Calculated properties

We ran DFT (r2SCAN) on CaCo2PtO6 in #63 (remark: without LO-TO splitting) and found that its highest zone-center phonon is 653 cm⁻¹.